First-principles data

formula & space group & method & remark & formation energy per atom [eV per atom] \\
\hline
MoNi₃ & P6₃/mmc & GGA-PBEsol & - & -0.06 \\
BaLaCu2Sn2 & P-3m1 & MACE-MPA-0 (machine-learned potential) & - & -0.52 \\
SrCu3Ga & I4mm & r²SCAN+D3(BJ) & - & -0.11 \\
Lu₂C₃N₆ & R3̄c & rev-vdW-DF2 & - & -0.90 \\
InGa2NSb2 & Cm & revTPSS & doubtful: it includes the strain energy of another functional's geometry & 0.09 \\
MgCdTe₂ & Pm & HSE06 hybrid DFT & doubtful: it includes the strain energy of another functional's geometry & -0.76 \\
Fr₂AgGaF₆ & Fm3̄m & r²SCAN+D3(BJ)-ATM & - & -2.68 \\
GeCdSn₂SbAs₃ & Cm & HSE06 hybrid DFT & doubtful: it includes the strain energy of another functional's geometry & 0.01 \\
Sn₂Ge₃SeTe₄ & R3m & TM & doubtful: it includes the strain energy of another functional's geometry & -0.19 \\
orthorhombic perovskite yttrium indate & - & optB86b-vdW & doubtful: it includes the strain energy of another functional's geometry & -2.76 \\
Ni₂AgIn & P4/mmm & SevenNet-l3i5 (machine-learned potential) & - & 0.02 \\
tetradymite (Bi₂Te₂S) & R3̄m & r²SCAN+D3(BJ) & - & -0.36 \\
In7Sb2 & P-31m & vdW-DF-C09 & - & 0.04 \\
SrPbMgO₂ICl & Cm & r2SCAN meta-GGA & - & -2.16 \\
Ru₃Mo₃Al₂ & R32 & SCAN & - & -0.25 \\
Cs₂Mg₂PAs & P4mm & PBEsol+D3(BJ) & doubtful: it includes the strain energy of another functional's geometry & -0.70 \\
SrThF₆ & Fm3̄m & HSE06 hybrid DFT & - & -4.19 \\
Zr₃CuAu₅Al₃ & Imm2 & PET-OMat-S (machine-learned potential) & - & -0.52 \\
MgGa₂SiO₆ & R3 & r²SCAN+D3(BJ) & - & -2.54 \\
Sc3Au2Sn3 & P-62m & HSE06 hybrid DFT & doubtful: it includes the strain energy of another functional's geometry & -0.69 \\
FrRb₂I₂Br & Cm & r2SCAN meta-GGA & - & -1.91 \\
RbScGeCl₆ & P312 & vdW-DF-cx & - & -1.98 \\
MgTiIrPt & I-4m2 & HSE06 hybrid DFT & doubtful: it includes the strain energy of another functional's geometry & -0.96 \\
MgCd₄S₅ & I4̄m2 & DFT-LDA & - & -0.82 \\
Ca3MgRh4N4 & I-42m & MS-B86bl & - & -0.36 \\
CsPdCl₃ & C2/m & HSE06 hybrid DFT & - & -1.30 \\
CaScSe2 & P4/mmm & revTPSS & - & -1.85 \\
A15 vanadium-gallium & Pm3̄n & GGA-PBEsol & - & -0.21 \\
AlTiPt₆ & P4/mmm & SevenNet-0 (machine-learned potential) & - & -0.80 \\
Cs₂AgCl & P4/mmm & rVV10 & doubtful: it includes the strain energy of another functional's geometry & -1.10 \\
GaAlPN & Pmm2 & TM & doubtful: the cell isn't fully relaxed & -0.48 \\
V₆In₂N & Fm3̄m & r2SCAN meta-GGA & - & -0.27 \\